Computed values

Calculations on Nb4N5(001)/ScN(100) with r2SCAN+rVV10 (remark: this method failed a lab check: work of separation) yield a work per unit area to separate the interface into two free surfaces of 3.40 J/m2.

Calculations on a two-layer CrCu2S4 slab with r2SCAN+rVV10 (remark: this method failed a lab check: work of separation) yield an energy per unit area required to separate the layers of 0.327 J/m2.